First-principles data

## HfRh2Al5 (I4/mmm), neutral Al interstitial, 40-atom cell, from the pure elements
r2SCAN results
energy of formation: 1.46 eV

## tetragonal Y2Au4ZnGa3 (P-4m2), neutral Au vacancy (site 3 of 3), 30-atom supercell, elemental reference states
PBEsol results
energy of formation: 1.31 eV

## tetragonal HfTiGe (P4/nmm), neutral Ti antisite on the Hf site, 24-atom supercell, elemental reference states
r2SCAN results
energy of formation: 0.40 eV

## TiCoNi4Al4 (P1), neutral Ni vacancy (next to 6 Al and 2 Ti), 30-atom cell, from the pure elements
BEEF-vdW results
remark: doubtful: it includes the strain energy of another functional's geometry
energy of formation: 1.34 eV

## monoclinic In2Al3N5 (C2), neutral N vacancy (next to 2 Al and 2 In), 30-atom supercell, elemental reference states
r2SCAN results
energy of formation: 3.78 eV

## hexagonal CaPt3Cu2 (P6/mmm), neutral Cu vacancy, 36-atom supercell, elemental reference states
SevenNet-l3i5 (machine-learned potential) results
energy of formation: 0.80 eV

## trigonal PdCuSn2 (P-3m1), neutral Cu antisite on the Pd site, 36-atom supercell, elemental reference states
MACE-MPA-0 (machine-learned potential) results
energy of formation: 1.01 eV

## rhombohedral In2TeSe (R-3m), neutral Se antisite on the Te site, 28-atom supercell, elemental reference states
r2SCAN results
energy of formation: -0.30 eV

## tetragonal La2AgCu3Al4 (P-4m2), neutral La antisite on the Cu site (4-fold site), 30-atom supercell, elemental reference states
PET-OMAD-S (machine-learned potential) results
energy of formation: 0.53 eV

## AsP, neutral P vacancy in a sheet, 32-atom cell, P-rich growth conditions
HSE06 results
remark: doubtful: it includes the strain energy of another functional's geometry
energy of formation: 2.35 eV

## tetragonal Cu9Zn2Ge (P4/mmm), neutral Cu vacancy (site 2 of 4), 48-atom supercell, elemental reference states
PBEsol results
remark: doubtful: the cell may not be fully relaxed
energy of formation: 1.00 eV

## hexagonal CsRbY2Se4 (P-6m2), neutral Rb antisite on the Cs site, 32-atom supercell, elemental reference states
PBEsol results
energy of formation: 0.07 eV

## orthorhombic In3AlN2P2 (Pmm2), neutral P antisite on the Al site, 32-atom supercell, elemental reference states
r2SCAN results
energy of formation: 1.76 eV

## monoclinic NaIn2GaI4 (P2/m), neutral Ga vacancy, 32-atom supercell, elemental reference states
HSE06 results
remark: doubtful: it includes the strain energy of another functional's geometry
energy of formation: 0.69 eV

## triclinic Cd3Hg3Se2Te4 (P1), neutral interstitial H, 24-atom supercell, elemental reference states
r2SCAN+rVV10+SOC results
remark: doubtful: it includes the strain energy of another functional's geometry
energy of formation: 1.15 eV

## YInAl2N4 (I-4), neutral Y vacancy, 40-atom cell, from the pure elements
LDA results
remark: doubtful: it includes the strain energy of another functional's geometry
energy of formation: 9.33 eV

## tetragonal PdPtGe (P4/nmm), neutral interstitial O, 24-atom supercell, elemental reference states
r2SCAN results
energy of formation: -0.27 eV

## tetragonal Zn3GaO4 (I-42m), neutral interstitial H, 32-atom supercell, elemental reference states
SOGGA results
remark: doubtful: it includes the strain energy of another functional's geometry
energy of formation: 0.31 eV

## monoclinic CuSnSbSe3 (P2_1/m), neutral native Sn interstitial, 24-atom supercell, elemental reference states
SCAN+rVV10 results
remark: doubtful: it includes the strain energy of another functional's geometry
energy of formation: 0.80 eV

## rhombohedral CdCoC2O6 (R-3), neutral C antisite on the Cd site, 40-atom supercell, elemental reference states
r2SCAN+rVV10 results
energy of formation: 7.60 eV

## tetragonal BaAu2AlSn (P4/nmm), neutral Sn antisite on the Au site (9-fold site), 30-atom supercell, elemental reference states
PET-MAD-S 1.6 (machine-learned potential) results
remark: doubtful: a label or description may not fit the structure that was computed
energy of formation: 0.70 eV

## monoclinic Y2InAlN4 (Pm), neutral Y vacancy (site 1 of 2), 32-atom supercell, elemental reference states
vdW-DF results
remark: doubtful: it includes the strain energy of another functional's geometry
energy of formation: 8.69 eV

## tetragonal MgCd5Te6 (P-4m2), neutral native Cd interstitial, 24-atom supercell, elemental reference states
PBEsol results
remark: doubtful
energy of formation: 1.48 eV

## monoclinic LiSn2BiSe4 (P2/m), neutral Bi antisite on the Sn site (site 1 of 2), 32-atom supercell, elemental reference states
rev-vdW-DF2 results
remark: doubtful: it includes the strain energy of another functional's geometry
energy of formation: 0.63 eV